DFT results

harmonic transition-state theory on optB88-vdW//rev-vdW-DF2 predicts that the reaction MoH2Cp2* → MoHCp2* + H* on Mo(321) precovered with 10.8 O per nm² (cell cross-section 1.67 nm^2) (remark: the same calculation in rev-vdW-DF2 missed its lab check on clean surfaces' barriers; no saddle, as the path falls straight to the products; may be too fast, as any rise to the separated fragments isn't counted) has a log10 of the probability of reaction per impinging gas molecule at 300 °C, provided the layer does not block it of 0.0.
harmonic transition-state theory on rev-vdW-DF2 gives bond scission in Rh(CH₂CHCH₂)₃* to give Rh(CH₂CHCH₂)₂* and CH₂CHCH₂* on Rh(211) with a pre-existing NH adlayer of density 7.9 nm⁻² (cell cross-section 1.78 nm^2) (remark: this method missed its lab check on clean surfaces' barriers; may be too fast, as any rise to the separated fragments isn't counted) a log10 of the probability of reaction per impinging gas molecule at 300 °C, provided the layer does not block it of 0.0.
harmonic transition-state theory on optB88-vdW//rev-vdW-DF2 predicts that the elementary step RuCl₂(CO)₃* → RuCl₂(CO)₂* + CO* on Ru(0001) at an Zn precoverage of 15.7 nm⁻² (cell cross-section 1.02 nm^2) (remark: the same calculation in rev-vdW-DF2 missed its lab check on clean surfaces' barriers; may be too fast, as any rise to the separated fragments isn't counted) has a log10 γ at 300 °C, γ = reaction probability per gas-surface collision of 0.0.
harmonic transition-state theory on rev-vdW-DF2 predicts that the reaction Ir(EtCp)(chd)* → Ir(chd)* + (EtCp)* on Ir(211) precovered with 7.7 NH per nm² (1.82 nm² cell, chd: 1,3-cyclohexadiene) (remark: this method missed its lab check on clean surfaces' barriers; may be too fast, as any rise to the separated fragments isn't counted) has a log10 of the probability of reaction per impinging gas molecule at 300 °C, provided the layer does not block it of 0.0.